Ir3Rh3Pt2Al8 (Fmm2), Fmm2 order with 71% unlike pairs
functional: LDA+SOC
remark: doubtful: it includes the strain energy of another functional's geometry
formation enthalpy: -0.98 eV/atom

tetragonal LiCoC₄O₄ (I4̄m2)
functional: BEEF-vdW
mh* (harmonic average over directions): 2.749 m_0